Compound & Symmetry & System & Theory & Remark & E$_{surf}$ [J m⁻²] \\
\hline
Cu$_{2}$CdGeS$_{4}$ (100) surface & I$\bar{4}$2m & thickness t = 8.2 Å & LDA & doubtful: it includes the strain energy of another functional's geometry & 1.11 \\
UCu2P2 & P-3m1 & (11-20) surface, 5.8 Å film & PBEsol+SOC & doubtful: the reference from which the result counts may be unsound & 1.33 \\
MnNi$_{2}$ (001) surface & I4$_{1}$/amd & thickness t = 10.8 Å & MEAM (force field) & - & 1.79 \\
ordered Mg$_{0.2}$Cd$_{0.8}$Te (11$\bar{2}$0) surface & R3m & thickness t = 6.9 Å & GGA-PBEsol & - & 0.31 \\
PtSn$_{2}$ (010) surface & P2$_{1}$/c & thickness t = 13.1 Å & PET-OMat-S (machine-learned potential) & - & 0.65 \\
Pd$_{2}$In (010) surface & Pnma & thickness t = 8.4 Å & r²SCAN+SOC & - & 1.34 \\
Zr2N2Se & P63/mmc & (10-11) surface, 6.1 Å film & r²SCAN & - & 1.53 \\
KCuTe (11$\bar{2}$0) surface & P6$_{3}$/mmc & thickness t = 6.6 Å & LDA & doubtful: it includes the strain energy of another functional's geometry & 0.52 \\
Hf$_{3}$Si (100) surface & I4/mmm & thickness t = 6.2 Å & PET-OMAD-S (machine-learned potential) & - & 1.65 \\
CoGe2 & I4/mcm & (101) surface, 7.5 Å film & GGA-PBEsol & - & 1.19 \\
YNiAl$_{4}$Ge$_{2}$ (11$\bar{2}$0) surface & R$\bar{3}$m & thickness t = 10.2 Å & HSE06 & doubtful: it includes the strain energy of another functional's geometry & 1.37 \\
TiCoSn (11$\bar{2}$0) surface & P6$_{3}$/mmc & thickness t = 8.8 Å & GGA-PBEsol & - & 1.71 \\
Hf$_{2}$RuRh (110) surface & Fm$\bar{3}$m & thickness t = 4.6 Å & GGA-PBEsol & - & 1.95 \\
PdCuSn$_{2}$ (11$\bar{2}$0) surface & P$\bar{3}$m1 & thickness t = 8.2 Å & r²SCAN & - & 1.05 \\
Ta$_{3}$Al$_{2}$ (100) surface & P4/mbm & thickness t = 13.8 Å & EAM (force field) & - & 1.09 \\
WAlO$_{4}$ (010) surface & P2$_{1}$/c & thickness t = 9.0 Å & r²SCAN & - & 1.16 \\
In2Se & P63/mmc & (0001) surface, 16.9 Å film & r²SCAN+SOC & - & 0.20 \\
WNi$_{2}$Cu (110) surface & P4/mmm & thickness t = 7.5 Å & GGA-PBEsol & - & 2.74 \\
Ti$_{2}$Mo$_{3}$Si$_{4}$ (010) surface & P2$_{1}$/c & thickness t = 13.2 Å & r²SCAN & - & 2.25 \\
Zr$_{3}$Ru$_{2}$NiGa$_{3}$ (10$\bar{1}$0) surface & P$\bar{6}$2m & thickness t = 6.1 Å & PET-OMat-S (machine-learned potential) & - & 1.78 \\
AcAt$_{3}$ (0001) surface & P6$_{3}$/m & thickness t = 12.3 Å & sX-LDA & doubtful: it includes the strain energy of another functional's geometry & 0.35 \\
ordered Mg$_{0.2}$Cd$_{0.8}$S$_{0.6}$Se$_{0.4}$ (11$\bar{2}$0) surface & R3m & thickness t = 8.3 Å & PET-MAD-S 1.6 (machine-learned potential) & - & 0.43 \\
Ru$_{2}$CoNi$_{3}$ (11$\bar{2}$0) surface & P3m1 & thickness t = 3.9 Å & HSE06 & doubtful: it includes the strain energy of another functional's geometry & 2.22 \\
MgAg$_{2}$GeO$_{4}$ (100) surface & I$\bar{4}$ & thickness t = 10.0 Å & HSE12s & doubtful: it includes the strain energy of another functional's geometry & 1.04 \\
MoRh$_{2}$Zn (110) surface & P4/mmm & thickness t = 7.9 Å & r²SCAN & - & 2.41 \\
In$_{5}$Sn (10$\bar{1}$0) surface & R32 & thickness t = 6.6 Å & SevenNet-l3i5 (machine-learned potential) & - & 0.26 \\
LaSc2Ga4 & Immm & (001) surface, 8.8 Å film & SG4 & doubtful: it includes the strain energy of another functional's geometry & 1.03 \\
NbAsO$_{5}$ (100) surface & P4/n & thickness t = 6.6 Å & optB86b-vdW & doubtful: it includes the strain energy of another functional's geometry & 1.04 \\
TiPdSi (110) surface & Pnma & thickness t = 6.4 Å & HSE06 & doubtful: it includes the strain energy of another functional's geometry & 2.24 \\
Pt$_{2}$Ni$_{3}$B$_{2}$ (110) surface & C2/m & thickness t = 8.4 Å & OFR2 & doubtful: it includes the strain energy of another functional's geometry & 2.53 \\
Sc$_{4}$Ru$_{3}$Fe (100) surface & I4/mmm & thickness t = 6.7 Å & GGA-PBEsol & - & 2.05 \\
Na$_{3}$Sr$_{2}$CaSb$_{2}$Bi (010) surface & Amm2 & thickness t = 7.0 Å & PET-OMat-S (machine-learned potential) & - & 0.54 \\